{"formula": "α-cristobalite SiO2(101) surface with 4.9 single silanol groups per nm²", "case": "N atom (in C6H21HfN3O4Ta; bonded to 2 C and Hf; one of 3 alike) of the adsorbed product of the step Ta-O-H* + Hf(NMe2)4 → Ta-O-Hf(NMe2)3* + HNMe2 (earlier: TaCl5 binds at O-H and loses Cl as HCl, then H2O replaces the grafted group's Cl with OH, releasing HCl (four times)), coverage 0.61 per nm²", "xc": "PBEsol ΔSCF on r2SCAN+rVV10 geometries", "remark": "not checked against measurements; the product may have lower forms", "N 1s XPS chemical shift vs. N bonded to 2 C and one Hf in gaseous tetrakis(dimethylamido)hafnium [eV]": 0.12}